Simulation summary

LiScGeO4 [Pnma], (101) surface by r2SCAN → surface energy 1.09 J/m2
Pt₃Zr₇ (10-12) [P6₃mc] by r2SCAN → surface energy 1.77 J/m2
indium(II) telluride-I (110) by RPBE → surface energy 0.00 J/m2
Ca₃La₄O₉ (100) [Cc] by r2SCAN → surface energy 1.06 J/m2
La₄O₄S₂Se (001) [Amm2] by r2SCAN → surface energy 0.87 J/m2
MoN₃₆W₁₈Zn₁₇ (0001) [P-3m1] by r2SCAN → surface energy 1.68 J/m2
AgSn₂Te₃ (103) [Immm] by r²SCAN+rVV10 → surface energy 0.40 J/m2
SbTi₆Zn (321) [Pm-3] by PBEsol → surface energy 2.00 J/m2
AuLaO₃ (001) [C2/m] by r2SCAN → surface energy 0.74 J/m2
MoO₇P₂ (13-1) [C2] by r²SCAN+U → surface energy 0.79 J/m2
AsSr₂ (103) [I4/mmm] by r2SCAN (remark: perhaps lowered by a distortion) → surface energy 0.47 J/m2
Ge₅Ir₃Sc₂ (010) [Ibam] by r2SCAN → surface energy 1.17 J/m2